Simulation summary

crystal, space group, system, method, remark, result
cubic C, Fd-3m, "Co_C defect, charge 0, spin 1/2, about C2v symmetry, nucleus: C with 4 C at 1.54 to 1.55 Å, 2.99 Å from the atom with the most spin, mean of 4 alike", r²SCAN on HSE06 geometries, -, net unpaired spin inside the atomic Voronoi polyhedron 0.005 electrons
4H-CSi, -, "O_C-S_C complex, 4H polytype, charge +1, spin 1/2, on the hexagonal site of C and the hexagonal site of C, about C1 symmetry, nucleus: Si with 1 O at 1.77 Å and 3 C at 1.84 to 1.88 Å, 3.22 Å from the atom with the most spin", r²SCAN on HSE06 geometries, probably depends on the cell's size; sensitive to the k-mesh, net unpaired spin inside the atomic Voronoi polyhedron 0.012 electrons
wurtzite OZn, P6_3mc, "Pt_Zn defect, charge -1, spin 1/2, about Cs symmetry, nucleus: Pt with 3 O at 2.04 to 2.29 Å and 2 Zn at 2.67 to 2.68 Å, part of the defect and with the most spin", PBEsol on HSE06 geometries, -, net unpaired spin inside the atomic Voronoi polyhedron 0.478 electrons
monoclinic HfO2, -, "Ba_Hf-C_O complex, charge +1, spin 1/2, on the O site with 3 Hf at a mean 2.08 Å, about C1 symmetry, nucleus: Hf with 7 O at 2.01 to 2.25 Å, 3.15 Å from the atom with the most spin", r²SCAN on HSE06 geometries, this charge is never the stable one, net unpaired spin inside the atomic Voronoi polyhedron 0.015 electrons
beta-N4Si3, -, "Hg_Si defect, charge +1, spin 3/2, about C1 symmetry, nucleus: Si with 4 N at 1.71 to 1.75 Å, 4.2 Å from the atom with the most spin, mean of 2 alike", hybrid DFT (HSE06), the ground state is unsure, net unpaired spin inside the atomic Voronoi polyhedron -0.003 electrons; spin-up minus spin-down s occupation in the atom's PAW sphere -0.003 electrons; integrated p spin density inside the atomic PAW sphere -0.008 electrons; N_d↑ − N_d↓ in the atom's PAW sphere 0.005 electrons
zincblende AsGa, -, "Pd_Ga defect, charge -1, spin 1, about C3v symmetry, nucleus: As with 4 Ga at 2.45 to 2.47 Å, 6.18 Å from the atom with the most spin, mean of 6 alike", r²SCAN on HSE06 geometries, the ground state is unsure; sensitive to the k-mesh, net unpaired spin inside the atomic Voronoi polyhedron 0.033 electrons
alpha-Ge, -, "Bi_Ge-V_Ge complex, at the measured lattice, charge -2, spin 1/2, about Cs symmetry, nucleus: Ge with 4 Ge at 2.46 to 2.52 Å, 2.52 Å from the atom with the most spin, mean of 2 alike", r²SCAN on HSE06 geometries, probably depends on the cell's size; sensitive to the k-mesh, net unpaired spin inside the atomic Voronoi polyhedron 0.052 electrons
rutile O2Sn, -, "Al_Sn-Al_Sn complex, charge -1, spin 1/2, about Cs symmetry, nucleus: Sn with 6 O at 2.05 to 2.11 Å, 3.55 Å from the atom with the most spin", DD-PBE0 on HSE06 geometries, -, net unpaired spin inside the atomic Voronoi polyhedron 0.000 electrons
ZB InP, -, "Na_In defect, charge -1, spin 1/2, about C3v symmetry, nucleus: In with 4 P at 2.55 to 2.56 Å, 4.52 Å from the atom with the most spin, mean of 3 alike", r²SCAN on HSE06 geometries, -, net unpaired spin inside the atomic Voronoi polyhedron -0.002 electrons
zincblende GaP, -, "P_Ga defect, charge -1, spin 1/2, about C3v symmetry, nucleus: P with 1 P at 2.29 Å and 3 Ga at 2.35 to 2.36 Å, 2.29 Å from the atom with the most spin, mean of 3 alike", hybrid DFT (HSE06), -, net unpaired spin inside the atomic Voronoi polyhedron 0.137 electrons; spin-up minus spin-down s occupation in the atom's PAW sphere 0.011 electrons; integrated p spin density inside the atomic PAW sphere 0.061 electrons; N_d↑ − N_d↓ in the atom's PAW sphere 0.003 electrons
α-Al2O3, R-3c, "C_O-Cu_i complex, charge 0, spin 1/2, about C1 symmetry, nucleus: Cu with 1 C at 1.91 Å, 5 O at 2.04 to 2.10 Å and 2 Al at 2.21 to 2.23 Å, part of the defect and with the most spin", hybrid DFT (HSE06), -, net unpaired spin inside the atomic Voronoi polyhedron 0.410 electrons; spin-up minus spin-down s occupation in the atom's PAW sphere 0.026 electrons; integrated p spin density inside the atomic PAW sphere 0.016 electrons; N_d↑ − N_d↓ in the atom's PAW sphere 0.354 electrons
rutile GeO2, P42/mnm, "Os on Ge's site, charge 0, spin 1, about D2h symmetry, nucleus: Os with 6 O at 1.95 to 1.97 Å, part of the defect and with the most spin", hybrid DFT (HSE06), -, net unpaired spin inside the atomic Voronoi polyhedron 1.447 electrons; spin-up minus spin-down s occupation in the atom's PAW sphere 0.069 electrons; integrated p spin density inside the atomic PAW sphere 0.011 electrons; N_d↑ − N_d↓ in the atom's PAW sphere 1.471 electrons; f-projected spin magnetization within the atom's PAW sphere -0.012 electrons
zincblende GeSi, -, "Se_Si defect, an ordered alloy, charge +1, spin 1/2, about Td symmetry, nucleus: Ge with 4 Si at 2.40 Å, 3.93 Å from the atom with the most spin, mean of 12 alike", r²SCAN on HSE06 geometries, -, net unpaired spin inside the atomic Voronoi polyhedron 0.003 electrons
HfO4Zr, Pc, "Mg_Hf-Si_Hf complex, polar orthorhombic phase, Hf and Zr in alternate (001) planes, charge -1, spin 1/2, about C1 symmetry, nucleus: Zr with 7 O at 2.10 to 2.22 Å, 2.15 Å from the atom with the most spin", DD-PBE0 on HSE06 geometries, this charge is never the stable one, net unpaired spin inside the atomic Voronoi polyhedron -0.008 electrons
HfSiO4, I41/amd, "Mn on Hf's site, charge +2, spin 5/2, about Cs symmetry, nucleus: Mn with 6 O at 1.85 to 2.07 Å, part of the defect and with the most spin", r²SCAN on HSE06 geometries, -, net unpaired spin inside the atomic Voronoi polyhedron 2.879 electrons
α-quartz O2Si, P3_221, "Hg_Si defect, charge -1, spin 1/2, about C2 symmetry, nucleus: Si with 4 O at 1.58 to 1.64 Å, 3.38 Å from the atom with the most spin, mean of 2 alike", hybrid DFT (HSE06), -, net unpaired spin inside the atomic Voronoi polyhedron 0.002 electrons; spin-up minus spin-down s occupation in the atom's PAW sphere -0.001 electrons; N_d↑ − N_d↓ in the atom's PAW sphere 0.003 electrons